GGA-PBE gives Ta₂W₂Ti in #8 (-2.4% uniaxial strain parallel to [001]) a density of states N(E) averaged over approximately EF ± 0.2 eV of 1.104 states/eV per atom, a total energy per atom referenced to zero strain of 6.861 meV/atom and a stress along the uniaxial loading direction (positive for tension) of -5.416 GPa.